Calculated properties

[HSE06 ΔSCF on r2SCAN+rVV10 geometries] bare anatase TiO2(101), surface Ti atom (bonded to 5 O, and to Cl of the adsorbate; 0.8 Å below the adsorbate-free surface's top heavy atom; one of 3 alike) beside intact adsorbed ZrCl4, coverage 0.86 per nm² (remark: its lab check passed, but had no case like this; its calibration, in a metal, may not carry over; less sure, as electrons probably drifted into a level that the hole pulls down; less sure for a transition metal in a compound): Ti 2p3/2 core ionization energy (relative to the vacuum level of the surface with no adsorbate, calibrated using one experimental peak) = 463.67 eV
[RPBE ΔSCF on r2SCAN+rVV10 geometries] bare Ti(0001) slab, surface Ti atom (bonded to H and 9 Ti; level with the adsorbate-free surface's top heavy atom; one of 2 alike) beside the adsorbed product of the step H2O → OH* + H* (H2O dissociates at a bond to H), adsorbed at an areal density of 0.84/nm² (remark: its lab check passed, but had no case like this; the product may have lower forms): binding energy of the Ti 2p3/2 photoemission line (zero at the Fermi level, calibrated using one measured line) = 453.74 eV, binding energy offset of the titanium 2p3/2 photoemission peak from the substrate's own peak = 0.01 eV
[RPBE ΔSCF on r2SCAN+rVV10 geometries] clean TiN(100), surface Ti atom (bonded to 5 N and H, and to C of the adsorbate; 0.1 Å below the adsorbate-free surface's top heavy atom) beside the adsorbed product of the step AlMe2* → AlMe* + Me* (earlier: AlMe3 monomer dissociates at its bond to Me), adsorbed at an areal density of 0.86/nm² (remark: its lab check passed, but had no case like this; the program warned about the relaxation's electronic state; its calibration, in a metal, may not carry over; the product may have lower forms): binding energy of the Ti 2p3/2 photoemission line (zero at the Fermi level, calibrated using one measured line) = 454.92 eV
[PBEsol ΔSCF on r2SCAN+rVV10 geometries] La2O3(0001) (hexagonal, hydroxylated, 10.0 OH/nm²), Ti atom (in C4H13N2OTi; bonded to O and 2 N, and to 2 O of the surface) of the adsorbed product of the step O-Ti(NMe2)3* + H2O → O-Ti(NMe2)2(OH)* + HNMe2 (earlier: Ti(NMe2)4 binds at O-H and loses NMe2 as HNMe2), adsorbed at an areal density of 0.83/nm² (remark: its lab check passed, but had no case like this; one of several forms of this termination; the surface is metastable, as it has a lower form; its calibration, in a metal, may not carry over; the product may have lower forms; a little less sure, as it converged slowly; less sure for a transition metal in a compound): Ti 2p3/2 core ionization energy (relative to the vacuum level of the surface with no adsorbate, calibrated using one experimental peak) = 459.57 eV
[PBEsol ΔSCF on r2SCAN geometries] orthorhombic Hf0.5Zr0.5O2 thin film between (111)-oriented TiN electrodes, Ti atom (bonded to 5 N at 2.04 to 2.13 Å and 1 O at 2.24 Å; bonded to the added O; 2.3 Å into the electrode from the electrode's outer plane that the polarization points away from) at O on N's site (3.5 Å into the electrode from the electrode's outer plane that the polarization points towards) in a stack (remark: atoms' shifts narrowly missed their lab check; one small model of the interface; the stack's own moments are left out): Ti 2p3/2 CEBE (zero at EF, scale calibrated to one measured line) = 455.50 eV, Ti 2p CLS vs. the average BE in the defect-free electrode interior = -0.07 eV, initial-state contribution to the Ti 2p core-level shift relative to the mean line position inside the electrode without the defect = -0.09 eV, Ti 2p BE shift due to core-hole screening, relative to the mean line inside the electrode with the defect absent = 0.02 eV
[r2SCAN ΔSCF on r2SCAN+rVV10 geometries] β-Si3N4(0001) with 6.0 NH2 and 6.0 NH per nm², Ti atom (in a molecule with no bond to the surface; bonded to 4 N) of intact adsorbed Ti(NMe2)4, coverage 0.67 per nm² (remark: its lab check passed, but had no case like this; its calibration, in a metal, may not carry over; less sure for a transition metal in a compound): Ti 2p3/2 core ionization energy (relative to the vacuum level of the surface with no adsorbate, calibrated using one experimental peak) = 459.99 eV
[RPBE ΔSCF on r2SCAN+rVV10 geometries] bare TiSi2 (001) substrate (C54 phase), surface Ti atom (bonded to 8 Si, and to S of the adsorbate; 0.1 Å below the adsorbate-free surface's top heavy atom) beside reacted SF4 (split into S (on Si and Ti), 3 × F (on Ti) and F (on Si and Ti)), adsorbed at an areal density of 0.64/nm² (remark: its lab check passed, but had no case like this; the thin slab distorts; the surface is metastable, as it has a lower form; its calibration, in a metal, may not carry over; other products may be lower): binding energy of the Ti 2p3/2 photoemission line (zero at the Fermi level, calibrated using one measured line) = 453.80 eV
[PBEsol ΔSCF on r2SCAN+rVV10 geometries] bare Al(111) slab, Ti atom (in Cl3Ti; bonded to 3 Cl, and to 4 Al of the surface) of the adsorbed product of the step TiCl4 → TiCl3* + Cl*, adsorbed at an areal density of 0.91/nm² (remark: its lab check passed, but had no case like this; its calibration, in a metal, may not carry over; the product may have lower forms; less sure for a transition metal in a compound): binding energy of the Ti 2p3/2 photoemission line (zero at the Fermi level, calibrated using one measured line) = 454.28 eV
[LAK ΔSCF on r2SCAN geometries] amorphous Ta2O5 layer between (001)-oriented TiN electrodes with an additional 5.2 oxygen atoms per square nanometre, Ti atom (bonded to 4 O at 1.82 to 2.06 Å and 1 N at 1.95 Å; bonded to the added O; 1.9 Å into the amorphous Ta2O5 from the electrode's outer plane) at interstitial O (1.8 Å into the amorphous Ta2O5 from the electrode's outer plane) in a stack (remark: atoms' shifts narrowly missed their lab check; one small model of the interface; includes a wider rearrangement of the stack; atoms move off their sites; a final state screened by an electron from the metal, up to 1 eV under the poorly screened one): Ti 2p3/2 CEBE (zero at EF, scale calibrated to one measured line) = 456.53 eV, Ti 2p CLS vs. the average BE in the defect-free electrode interior = 1.61 eV
[LAK ΔSCF on r2SCAN geometries] amorphous ZrO2 between TiN(001) electrodes with 5.2 more O per nm², Ti atom (bonded to 5 N at 1.92 to 2.14 Å; 2.2 Å from the defect's centre; 0.3 Å into the electrode from the electrode's outer plane) at an O vacancy (1.9 Å into the amorphous ZrO2 from the electrode's outer plane) in a stack (remark: atoms' shifts narrowly missed their lab check; one small model of the interface; a lower structure may be missing): Ti 2p3/2 CEBE (zero at EF, scale calibrated to one measured line) = 455.20 eV, Ti 2p CLS vs. the average BE in the defect-free electrode interior = 0.23 eV
[PBEsol ΔSCF on r2SCAN+rVV10 geometries] hydroxylated wurtzite ZnO(0001) surface with 5.6 OH per nm² in bridge sites, Ti atom (in C9H21O3Ti; bonded to 3 O, and to 2 O of the surface) of the adsorbed product of the step O-H* + Ti(OiPr)4 → O-Ti(OiPr)3* + iPrOH, adsorbed at an areal density of 0.92/nm² (remark: its lab check passed, but had no case like this; the slab has an unscreened polarization field; the slab's own field lowers the top's lines by roughly 0.2 eV against the substrate's; its calibration, in a metal, may not carry over; the product may have lower forms; less sure for a transition metal in a compound): Ti 2p3/2 core ionization energy (relative to the vacuum level of the surface with no adsorbate, calibrated using one experimental peak) = 459.23 eV